crystal, symmetry, system, theory, remark, highest zone-center phonon frequency [cm⁻¹]
MgRuCuSn, "F-43m, #216", -, r²SCAN, without LO-TO splitting, 276
CaIrB, "P-6m2, #187", -, N12, without LO-TO splitting, 641
TlAsF6, "R-3, #148", under biaxial strain of -1.5% in the (11-20) plane, PBEsol, without LO-TO splitting, 645
Ga6SbAs5, Cm, -, PET-MAD-S 1.6 (machine-learned potential), without LO-TO splitting, 277